Simulation summary

Task: estimate the r²SCAN+rVV10 result for a free-standing Hf0.5Zr0.5O2 slab (parent phase: tetragonal P42/nmc, orientation: (112), cation layers: 8) (indexed on a 3.6 × 3.6 × 5.2 Å cell, Hf and Zr in alternate planes, with 3 HF taken up on each face per 37 Å² cell) (remark: not checked against measurements; it may have no barrier to the lower form; only metastable).
Answer: mean cation–OH bond distance for 2-fold coordinated OH at the surface 2.15 Å, average q_Bader of surface OH bound to 2 cations -0.67 e, ⟨dM–H2O⟩ for 1-coordinate surface H2O 2.25 Å and avg. H2O Bader charge (at the surface, bound to 1 cation) 0.06 e

Task: estimate the transition-state theory on r²SCAN+rVV10 result for the reaction HfCp(NMe2)3 → C11H22HfN3* + H* (by C-H scission; HfCp(NMe2)3 = (cyclopentadienyl)tris(dimethylamido)hafnium) at a full inhibitor layer of diethyl sulfide (bound by Et2S → C2H5S* + C2H5*; 2.5 per nm²) on Ru (0001), bare (1.57 nm² cell, gas at 10 Pa) (remark: not checked against measurements; an unconfirmed saddle; assumes that the H is carried off; the inhibitors move aside, over an unknown barrier; with estimated vibrations).
Answer: log₁₀ of the net reaction rate per surface site (s⁻¹) at 150 °C, side reactions ignored -8.7, log₁₀ of the net reaction rate per surface site (s⁻¹) at 250 °C, side reactions ignored -8.4 and log₁₀ of the net reaction rate per surface site (s⁻¹) at 350 °C, side reactions ignored -8.1